First-principles data

compound, case, theory, magnetic moment within the Br's atomic spheres (at 16.03 fs) [μB], magnetic moment within the Br's atomic spheres (at 34.46 fs) [μB], magnetic moment within the Br's atomic spheres (at 52.82 fs) [μB], magnetic moment within the Br's atomic spheres (at 80.64 fs) [μB], magnetic moment within the Br's atomic spheres (at 112.44 fs) [μB], magnetic moment within the Br's atomic spheres (at 152.18 fs) [μB]
"initially bare Si(100), with buckled dimers (p(2×2)), then modified (added Br: 5.1 per nm²)", "recoil ejection of Br from the surface, kick along the outward normal to the Br atom, which has 1 Br-Si bond to the surface and is outermost, 1.18 nm² cell at 0 K, one trajectory after a recoil of 4.966 eV", r²SCAN molecular dynamics, 0.00, 0.00, 0.00, 0.30, 0.44, 0.45